DFT (r2SCAN) predicts that Y3IrPtAgIn3 (P-6) (remark: metallic, and in good metals electrons carry most of the heat) has a B/G of 2.44, a v_l of 4.06 km s⁻¹, a transverse elastic wave velocity v_t of 2.09 km s⁻¹, an average sound velocity of 2.34 km s⁻¹, a Debye temperature θ_D of 249 K and a glass limit of κ_lat of 0.59 W m⁻¹ K⁻¹.
DFT (r2SCAN) predicts that TaRuB (Pmma) has an abs. cross section per particle volume (small sphere in water, 400–700 nm) of 8.2 μm²/μm³ and an abs. cross section per particle volume (small sphere in water, 700–1350 nm) of 3.4 μm²/μm³.
r2SCAN+rVV10 gives YSnTe (P4/nmm) a worst-axis resistivity scaling figure of merit ρ_0 × λ of 62.5 ×10⁻¹⁶ Ω m².
r2SCAN+U gives LaGd3Cr4O12 (Pm) a net spin moment of 0.35 μB per atom.